Pt2GeSi2 [P21/m], (010) surface, 5.4 Å film by r2SCAN => density of states within about 0.2 eV of the Fermi energy 0.361 states/eV per atom